| Compound | Symmetry | Case | Method | Remark | Result |
|---|---|---|---|---|---|
| Pu2C3-type lanthanum sesquicarbide | - | r²SCAN geometry | PBEsol + Boltzmann transport with a constant relaxation time | the same calculation in r2SCAN missed its lab check on Hall coefficients for a constant mean free path | ordinary weak-field Hall coefficient at 295 K (negative if electron-like) -14.2 ×10⁻¹⁰ m³/C |
| iron–cadmium neutral-atom pair in isolation | - | lowest-lying state found, central collision (b = 0), energy in the centre-of-mass frame | scalar-relativistic LDA | not checked against measurements | distance of closest approach (at 1000 eV) 0.607 Å; distance of closest approach (at 3000 eV) 0.4325 Å |
| adsorbed HfF4 on β-Si3N4(0001) terminated with 6.0 F plus 6.0 NH per nm² | - | 0.67 intact molecules per nm² | r2SCAN+rVV10 | - | deformation energy of the surface 0.08 eV; deformation energy of the adsorbate 0.12 eV; interaction energy of the deformed adsorbate and surface -0.97 eV; nonlocal dispersion term of the adsorption energy -0.23 eV; zero-point energy change on adsorption 0.02 eV; highest harmonic wavenumber of the adsorbate 680 cm-1 |
| P21/c monoclinic phase of ZrO2 with Mg dopants at 3.12% of cation sites and charge-neutralizing O vacancies at 1.56% of sites | - | on a (001) polar-phase template at -3% epitaxial strain, in its own energetically favored orientation, one Zr31MgO63 quasirandom configuration | r2SCAN+rVV10 | not checked against measurements | mean static permittivity (at fixed strain) 18.1; static permittivity normal to the film (at fixed strain, with its long axis along the film's normal and its twofold axis in the film's plane) 15.7; mean optical permittivity 4.84; lowest principal static permittivity (at fixed strain) 15.5; middle principal static permittivity (at fixed strain) 19.0; highest principal static permittivity (at fixed strain) 19.7 |
| an adlayer of atomic F on Al-terminated Al3Ti(110) | - | 1.4 nm² cell | rev-vdW-DF2 | not checked against measurements; the surface itself rearranges | mean formation energy per adsorbate (12.9 per nm², against F2(g)) -4.45 eV; mean formation energy per adsorbate (17.1 per nm², against F2(g)) -4.39 eV |
| clean molybdenum (110) surface | - | ordered monolayer of the thiol C12H26S (R-SH → RS* + ½ H2, R = dodecyl), packing density 4.77 molecules/nm², 1 per supercell | rev-vdW-DF2 | this kind of calculation missed its lab check | monolayer thickness (from the uncoated surface's top atom to the molecules', not counting H) 14.8 Å |
| InGaZnO4 | P2/m | Li on Zn's site next to interstitial H, Ga and Zn ordered in rows, charge 0, atom: O with 1 H at 1.00 Å, 1 Ga at 1.91 Å, 1 Zn at 2.03 Å and 1 Li at 2.08 Å, 1.0 Å from the defect | r2SCAN ΔSCF | such values missed their lab check | core-level O 1s binding-energy shift (relative to the same site in the perfect crystal) 1.35 eV; core-level O 1s binding-energy shift (relative to the mean over O's sites in the perfect crystal) 1.43 eV; initial-state part of the O 1s shift (relative to the same site in the perfect crystal) 0.75 eV; final-state (screening) part of the O 1s shift (relative to the same site in the perfect crystal) 0.60 eV |
| TiN | Fm-3m | Si on N's site at the top of the slip by 1/2[1-10] on (110) | RPBE on r2SCAN geometries | not checked against measurements | segregation energy (on the site nearest the fault plane, negative if bound) -0.893 eV |
| ZB Al0.83Sc0.17N containing 4.17% indium (cation basis) | - | fully relaxed Al38Sc8In2N48 supercell, one special quasi-random structure | r²SCAN | not checked against measurements | energy relative to the wurtzite phase 69.1 meV per formula unit |
| third intermediate in the aqueous cleavage of the Si-N bond of Si(OSiH3)2(OH)-NHSiH3 (a cluster model of silicon oxynitride) by water | - | 3 further explicit waters, in pure water, associative path; at this point: adduct | B3LYP-D4/C-PCM | - | Si-N distance (bond to the leaving group) 2.061 Å |
| Ge vacancy near the interface of coherently strained Si0.75Ge0.25 on a Si(001) substrate | - | 2.1 Å from the interface 1 plane, in Si0.75Ge0.25, coordinated to 4 Si | HISS | one site in one model; a nearby site is lower; a lower state of another sort isn't counted; the same calculation in HSE06 missed its lab check | transition level above valence band of Si0.75Ge0.25 (+1/0) 0.12 eV; transition level above valence band of Si0.75Ge0.25 (0/-1) 0.65 eV; transition level above valence band of Si0.75Ge0.25 (-1/-2) 0.84 eV |
| gaseous AlCl(OiPr)2 | - | - | PBE0-D3(BJ) | - | Al-Cl distance (centre to ligand) 2.088 Å; Al-O distance (centre to ligand) 1.673 Å; intrinsic atomic orbital charge on the central Al 1.30 e; Bader charge on the central Al 2.48 e |
| aqueous reaction SiF3-OB(OH)3⁻ + H3PO4 (Si–O cleavage, cluster model of borosilicate glass) | - | with 3 extra explicit water molecules and 1 M etchant, via an associative route | r2SCAN-D4/SMD//B3LYP-D4 | this method missed its lab check; the change with temperature is unreliable | log10 of the Eyring rate per bond in s⁻¹ (80 °C, 1 mol/L of etchant) 8.9; log10 of the Eyring rate per bond in s⁻¹ (160 °C, 1 mol/L of etchant) 7.7 |
| Hf adatom on free-standing 1L 1H-MoS2 with a MoS6 nanopore (one Mo and all six S bonded to it absent) | - | - | r2SCAN+rVV10 | this method missed its lab check; may not be converged; the empty opening is metastable | energy relative to the free atom (at the transition state for passing through) -8.67 eV; energy relative to bulk Hf (at the transition state for passing through) -1.99 eV; energy relative to an adatom on the pristine sheet (at the transition state for passing through) -5.87 eV |
| Si-H bond cleavage in SiH2(SiH3)-H (Si cluster model) by aqueous HF | - | 3 extra explicit H2O, [etchant] = 1 M, direct route, no adduct | ωB97M-V/SMD//B3LYP-D4 | this method missed its lab check | Gibbs energy of the reactant complex relative to the separated reactants (25 °C) 28.1 kJ/mol; Gibbs energy of the transition state relative to the separated reactants (Si-F forms, Si-H breaks and 4 H transfers, 25 °C) 89.5 kJ/mol; Gibbs energy of the product complex relative to the separated reactants (25 °C) -41.2 kJ/mol |
| bare GaN(10-10) | - | surface N atom (bonded to H and 3 Ga; level with the adsorbate-free surface's top heavy atom) beside reacted acetic acid (split into C2H3O2 (on Ga) and H (on N)), coverage 1.01 per nm² | r2SCAN+rVV10 | other products may be lower | bond length N-H 1.02 Å; shortest bond length N-Ga 1.93 Å; longest bond length N-Ga 1.96 Å |
| amorphous 2:2:1 indium-gallium-zinc oxide | - | O atom (bonded to 2 In and 1 Ga; 3.54 Å from the defect) at interstitial H (charge -1; as a hydroxyl; nearest metals In at 2.5 Å, Zn at 2.5 Å, In at 2.9 Å, Zn at 3.0 Å and In at 3.2 Å) | HSE06 on r2SCAN geometries | such values missed their lab check; a learned potential made the glass; metals trap two of the electrons, and in HSE06 such forms are almost never as stable as charge +1; includes a lasting rearrangement of the glass | quadrupole coupling C_Q of ¹⁷O 5.67 MHz |
| a parallel bilayer of GaS on H-MoTe2 in AbA CaaC stacking | - | sites lettered from the bottom, anions in capitals, strained to a common lattice | rev-vdW-DF2 with spin-orbit coupling | not checked against measurements | calculated band gap 0.91 eV |
| hydrogenated a-SiC containing 42 atom % H (Si40C44H60 supercell) | - | reaction Si-CH3 + H2 → Si-H + CH4 of one molecule with one Si-CH3 bond, at one 1.88 Å bond picked as typical, with the attacked Si bonded to 4 C, and the leaving C to 3 H and 1 Si at angles of 109°, 112° and 113° to the bond, at the transition state | r2SCAN+rVV10 | the glass is a bond-switching model; other bonds change too | imaginary wavenumber with the rest of the glass held still 1019 cm-1; distance from the attacked Si to the leaving C 2.27 Å; distance from the attacked Si to the molecule's attacking H 1.69 Å; distance from the molecule's attacking H to the transferred H 1.16 Å; distance from the leaving C to the transferred H 1.28 Å |
| gas-phase reaction TiEt(OMe)3 → Ti(OMe)3 + Et | - | - | r2SCAN-D4//PBE0-D3(BJ) | - | bond dissociation enthalpy at 298 K 220.1 kJ/mol |
| NiAl | Pm-3m | O migration by the interstitial mechanism | r2SCAN+rVV10 + harmonic transition-state theory on rescaled r2SCAN geometries and vibrations | not checked against measurements; rough, as the barrier is comparable to kT; most of the impurity would be trapped at vacancies, so a measured diffusivity would be lower | log10 of the diffusivity in m²/s (100 °C) -8.4; log10 of the diffusivity in m²/s (400 °C) -8.3; log10 of the diffusivity in m²/s (800 °C) -8.3; activation energy of diffusion (Arrhenius slope at 400 °C) 0.01 eV; log10 of the diffusion prefactor D0 in m²/s (400 °C) -8.2 |
| Cu | Fm-3m | open step along [11-2] on the (111) surface, unreconstructed, one layer high, from the vicinal (132) surface with terraces 5.0 Å wide, for the Cu atom with 8 neighbours within 3.03 Å | GGA-PBEsol | - | outward displacement from the bulk site (normal to the vicinal surface) -0.08 Å; mean change in its bond lengths from the bulk -1.3 %; centre of its occupied d states (relative to the Fermi level) -2.50 eV |
| F loss from SiH2F* to give SiH2* and F* on Si-terminated C49-TiSi2(021) (a axis shortest, b axis longest) | - | - | harmonic transition-state theory on optB88-vdW//rev-vdW-DF2 | the same calculation in rev-vdW-DF2 missed its lab check on barriers | log10 of the forward rate constant in s⁻¹ (200 °C) 3.4; log10 of the forward rate constant in s⁻¹ (300 °C) 4.9; log10 of the forward rate constant in s⁻¹ (400 °C) 6.0; log10 of the backward rate constant in s⁻¹ (300 °C, per site at unit coverages) 6.3 |
| P in place of one Rh atom in the top plane of the stepped Rh(211) surface | - | - | BEEF-vdW on rescaled rev-vdW-DF2 geometries | the same calculation in rev-vdW-DF2 missed its lab check on pure metals | substitution energy (P taken from gaseous PH3 minus 3/2 H2, Rh returned to solid Rh) -2.33 eV; segregation energy (from the like site 4.5 Å deep, negative if this site is favored) -2.09 eV |